We ran DFT (r2SCAN) on the Hf-Cr-Ir compound Hf2CrIr (#123) and found that its net magnetization is 0.25 Bohr magnetons per atom.

When Ti8Ru3Cu5 (P4mm) is calculated with DFT (PBEsol), the formation energy per atom is -0.17 eV atom⁻¹.

We ran hybrid DFT (HSE06) on NbIr2 (Fd-3m) and found that its lowest zone-center optical phonon frequency (negative if imaginary) is -116.3 1/cm.

We ran WC on the Mo-Ni compound MoNi4 (#87) and found that its density of states within about 0.2 eV of the Fermi energy is 1.038 states/eV per atom.

We ran WC on Zr2NbB4 (zirconium niobium boride) (#71) and found that its density of states within about 0.2 eV of the Fermi energy is 0.398 states/eV per atom.

We ran HISS on Co3In2B2 (cobalt indium boride) (#65) and found that its density of states within about 0.2 eV of the Fermi energy is 0.138 states/eV per atom, its spin polarization P close to the Fermi level is 53.52 % and its max. atomic spin moment ms is 1.855 Bohr magnetons.

We ran DFT (LDA) on TiPdGe (titanium palladium germanide) (#62) (+1% uniaxial deformation along [001]) (remark: doubtful: the average over energy may be far from the value at the Fermi level itself, and can even change the other way) and found that its density of states within about 0.4 eV of the Fermi energy is 0.503 states/eV per atom.

When ScIn2YN4 (scandium indium yttrium nitride) (#25) is calculated with MACE-MPA-0 (machine-learned potential), the lowest zone-center optical phonon frequency (negative if imaginary) is 85.19 1/cm.

We ran PBEsol+DMFT on LaFeSi (lanthanum iron silicide) (#129) (under biaxial strain of -1.5% in the (100) plane) and found that its theoretical Eg is 0.00 eV.

When C14H14N4O4 (#2) (under biaxial strain of -1.5% in the (001) plane) is calculated with r2SCAN+D3(BJ), the cell parameter a is 4.566 Å, the cell length b is 8.466 Å, the lattice parameter c is 9.046 Å, the mass density is 1.540 g/cm³, the nearest-neighbor distance averaged over all atoms is 1.135 Å and the min. N–1NN distance is 1.254 Å.

We ran SevenNet-l3i5 (machine-learned potential) on Nb3TiN3 (niobium titanium nitride) (#71) and found that its lowest zone-center optical phonon frequency (negative if imaginary) is 100.4 1/cm.

We ran DFT (PBEsol) on CrVO4-type PVO4 (Cmcm) (spins up-down-up-down) and found that its net magnetization is 0.00 Bohr magnetons per atom.

When MoAu3 (I4/mmm) is calculated with MS-B86bl, the density of states within about 0.2 eV of the Fermi energy is 0.706 states/eV per atom, the ⟨vF⟩ is 3.107 10⁵ m/s, the spin polarization P close to the Fermi level is 25.16 % and the max. atomic spin moment ms is 1.114 Bohr magnetons.

We ran DFT (r2SCAN) on the Ta-Co-Pt-Al compound TaCoPtAl (#216) and found that its formation energy per atom is -0.55 eV atom⁻¹.

When Ca2BiNbO6 (calcium bismuth niobium oxide) (#12) (uniaxially strained by -3% along [010], zero transverse strain) is calculated with DD-r2SCANH, the theoretical Eg is 3.31 eV.

We ran DFT (PBEsol) on the Ir-Ag-Ni-Al compound IrAgNi2Al4 (#166) and found that its formation energy per atom is -0.54 eV atom⁻¹.

We ran PET-OMat-S+D3(BJ) (machine-learned potential) on CsKS (Pnma) and found that its Hill shear modulus is 10.00 GPa, its Young's modulus E in the Hill approximation is 25.60 GPa, its Poisson's ratio νH in the Hill approximation is 0.280, its polycrystalline P-wave velocity is 3.150 km/s, its transverse sound velocity vt of the polycrystalline aggregate is 1.742 km/s and its Debye characteristic temperature from elastic data is 177.9 K.

When Ti3SnC2Se2 (#156) is calculated with DFT (PBEsol), the volume per atom is 14.8 Å^3/atom.

When the Cd-Mo-Ir compound CdMoIr2 (#123) is calculated with PET-MAD-S 1.6 (machine-learned potential), the lowest zone-center optical phonon frequency (negative if imaginary) is 103.1 1/cm.

We ran DFT (r2SCAN) on Ca2ZrTiO6 (P4/mmm) and found that its theoretical minimum direct band gap is 2.437 eV.

We ran DFT (PBEsol) on InNbCl5 (indium niobium chloride) (#74) and found that its formation energy per atom is -1.11 eV atom⁻¹.

We ran SOGGA on Ag2GeS3 (#8) and found that its density of states within about 0.4 eV of the Fermi energy is 0.395 states/eV per atom.

When rocksalt yttrium monoxide is calculated with GW (G₀W₀@PBE), the theoretical Eg is 0.00 eV.

When Mg2Lu2O5 (magnesium lutetium oxide) (#194) is calculated with hybrid DFT (HSE06) (remark: doubtful: it includes the strain energy of another functional's geometry), the formation energy per atom is -3.14 eV atom⁻¹.